Calculated properties

formula & symmetry & theory & remark & formation energy from the elements [eV per atom] \\
\hline
NaTaF6 & P42/mcm & rSCAN & doubtful: it includes the strain energy of another functional's geometry & -3.5 \\
Sr$_{2}$ZnO$_{2}$ClBr & I4mm, tetragonal & RPA@r2SCAN & - & -2.5 \\